Computed values

Q: What does r2SCAN+D4 give for YCuSeS (P21/c)?
A: The magnetic moment per atom is 0.00 μ_B/atom.

Task: estimate the r2SCAN+rVV10 result for Ca3(CN2)Te2 (C2/m).
Answer: magnetic moment per atom 0.00 μ_B/atom

Q: What does r2SCAN+rVV10 give for Al3BaGe (I4mm, No. 107)?
A: The magnetic moment per atom is 0.00 μ_B/atom.

Q: What does r2SCAN meta-GGA give for Co3Si (Fm-3m)?
A: The magnetic moment per atom is 1.07 μ_B/atom.

Task: estimate the GGA-PBE result for WTa4SiB2 (I4/mcm, No. 140).
Answer: magnetic moment per atom 0.00 μ_B/atom

Task: estimate the r2SCAN meta-GGA result for AuAg2Rb3P2 (C2/m, No. 12).
Answer: magnetic moment per atom 0.00 μ_B/atom

Task: estimate the r2SCAN+rVV10 result for MgBaTeSe (P63mc, No. 186).
Answer: magnetic moment per atom 0.00 μ_B/atom

Q: What does r2SCAN meta-GGA give for LiB2N2 (C2/m, No. 12)?
A: The magnetic moment per atom is 0.00 μ_B/atom.

Q: What does r2SCAN meta-GGA give for OsLiO2F2 (P-421m, No. 113)?
A: The magnetic moment per atom is 0.00 μ_B/atom.

Q: What does HSE06 hybrid DFT give for OsCrBa2O6 (P-6m2, No. 187)?
A: The magnetic moment per atom is 0.00 μ_B/atom.

Q: What does rev-vdW-DF2 give for LaBa2Li2N3 (P3m1, No. 156)?
A: The magnetic moment per atom is 0.00 μ_B/atom.

Q: What does r2SCAN+D4 give for GaPH3Cl3 (P63mc, No. 186)?
A: The magnetic moment per atom is 0.00 μ_B/atom.

Q: What does r2SCAN meta-GGA give for CaSrSiO4 (Pnma, No. 62)?
A: The magnetic moment per atom is 0.00 μ_B/atom.

Task: estimate the HSEsol result for AlCdSiN3 (Cc, No. 9).
Answer: magnetic moment per atom 0.00 μ_B/atom

Task: estimate the r2SCAN+U result for MnSbO3F (Cc, No. 9).
Answer: magnetic moment per atom 0.00 μ_B/atom

Task: estimate the GGA-PBE result for IrU2C2 (I4/mmm, No. 139).
Answer: magnetic moment per atom 0.00 μ_B/atom

Task: estimate the r2SCAN meta-GGA result for Cr2VB2 (P42/mnm, No. 136).
Answer: magnetic moment per atom 0.00 μ_B/atom

Task: estimate the r2SCAN meta-GGA result for MoLi6As3 (C2/m, No. 12).
Answer: magnetic moment per atom 0.00 μ_B/atom

Q: What does GGA-PBE give for Si2C2O (R-3m, No. 166)?
A: The magnetic moment per atom is 0.00 μ_B/atom.

Q: What does GGA-PBE give for IrCsSe2 (P63/mmc, No. 194)?
A: The magnetic moment per atom is 0.00 μ_B/atom.

Task: estimate the r2SCAN meta-GGA result for NbHfLuO6 (P312, No. 149).
Answer: magnetic moment per atom 0.00 μ_B/atom

Task: estimate the r2SCAN meta-GGA result for GaNiCe (P-62m, No. 189).
Answer: magnetic moment per atom 0.00 μ_B/atom

Task: estimate the GGA-PBE result for Ga3Ir2Mg3 (P-6m2, No. 187).
Answer: magnetic moment per atom 0.00 μ_B/atom

Q: What does GGA-PBE give for Ba(BrO3)2 (C2/c)?
A: The magnetic moment per atom is 0.00 μ_B/atom.